1. Pu2OSeBr2 in Pmc21: r2SCAN+rVV10 electron effective mass 18.00 m_e
2. Na2PbF6 in P42/mnm: DFT-r2SCAN volume 14.9 Å³/atom